crystal	space group	theory	frequency of the strongest IR mode [1/cm]	IR intensity of the most intense mode [km/mol]	sum of IR intensities [km/mol]	highest polar longitudinal optical phonon frequency [1/cm]
LiInSe$_{2}$ (lithium indium diselenide)	Pna2$_{1}$	r2SCAN+rVV10 and r2SCAN	332	169	911	369